Within r2SCAN with a full core hole, an O atom (neighbours Zn at 1.90 Å (which has 4 O), Zn at 1.97 Å (5 O), In at 2.11 Å (6 O), Zn at 2.26 Å (5 O)) in InGaZnO4 (amorphous) (melt-quench model no. 3, without defects, 1 eV smearing, energy calibration from the experimental ZnO peak position) (remark: not checked against measurements; a learned potential made the glass) is found to have a peak cross-section of the O K-edge absorption (1st of 2 peaks) of 0.92 Mb and a peak cross-section of the O K-edge absorption (2nd of 2 peaks) of 1.08 Mb.
Within r2SCAN with a full core hole, an O atom (neighbours Ga at 1.83 Å (which has 4 O), Ga at 1.92 Å (5 O), Ga at 1.93 Å (4 O)) in amorphous Ga2O3 (defect-free, quenched sample 2, 1 eV broadening, energy scale calibrated to ZnO's measured peak) (remark: not checked against measurements; a learned potential made the glass) is found to have a peak cross-section of the O K-edge absorption (1st of 4 peaks) of 1.23 Mb, a peak cross-section of the O K-edge absorption (2nd of 4 peaks) of 0.88 Mb, a peak cross-section of the O K-edge absorption (3rd of 4 peaks) of 1.05 Mb and a peak cross-section of the O K-edge absorption (4th of 4 peaks) of 0.53 Mb.
An O atom (of a hydroxyl; neighbours Ga at 1.92 Å (which has 5 O), Zn at 2.00 Å (4 O); H at 0.995 Å; 1.0 Å from the defect) at interstitial H (charge +1; as a hydroxyl; nearest metals Ga at 2.3 Å, Zn at 2.5 Å, Zn at 2.9 Å, In at 3.0 Å and In at 3.1 Å) in amorphous 2:2:1 indium-gallium-zinc oxide (smeared by 1 eV, energy axis anchored to the peak position measured for ZnO) was studied in r2SCAN with half a core hole (remark: not checked against measurements; a learned potential made the glass), where its peak cross-section of the O K-edge absorption (1st of 2 peaks) equals 1.05 Mb and its peak cross-section of the O K-edge absorption (2nd of 2 peaks) equals 1.48 Mb.
Within LAK with a full core hole on r2SCAN geometries, an O atom (neighbours In at 2.08 Å (which has 6 O), In at 2.17 Å (5 O), In at 2.18 Å (4 O); 2.82 Å from the defect) at an O vacancy (charge 0; the missing O was bonded to 3 In; nearest metals In at 1.9 Å, In at 1.9 Å, In at 2.0 Å, Ga at 3.5 Å and In at 3.8 Å) in amorphous In-Ga-Zn oxide (In:Ga:Zn = 3:1:1) (1 eV broadening, energy scale calibrated to ZnO's measured peak) (remark: not checked against measurements; a learned potential made the glass) is found to have a peak cross-section of the O K-edge absorption (1st of 4 peaks) of 0.89 Mb, a peak cross-section of the O K-edge absorption (2nd of 4 peaks) of 0.73 Mb, a peak cross-section of the O K-edge absorption (3rd of 4 peaks) of 0.49 Mb and a peak cross-section of the O K-edge absorption (4th of 4 peaks) of 0.41 Mb.